compound & system & theory & remark & result \\
\hline
the gas-phase reaction Te(OtBu)2 + H2O → Te(OH)(OtBu) + tBuOH & - & ωB97M-V & not checked against measurements; the barrier from the reactants' complex may be much higher & enthalpy of activation, ΔH‡, at T = 298 K for a single step, with separated reactants as the zero of enthalpy 58.7 kJ/mol; one-step Gibbs free energy barrier at 298 K and 1 bar relative to the separated reactants 104 kJ/mol; one-step Gibbs free energy barrier at 500 K and 1 bar relative to the separated reactants 136 kJ/mol; one-step Gibbs free energy barrier at 700 K and 1 bar relative to the separated reactants 167 kJ/mol; activation entropy at 298 K and 1 bar for a single step, relative to separated reactants -153 J/(mol K) \\
gas-phase dissociative ionization e⁻ + HfCl4(py) → HfCl4 + pyridine⁺ + 2 e⁻ & py: pyridine & B2GP-PLYP-D3(BJ)//ωB97X-D3(BJ) & not checked against measurements & thermodynamic energy threshold E$_{thr}$ at 0 K 10.24 eV \\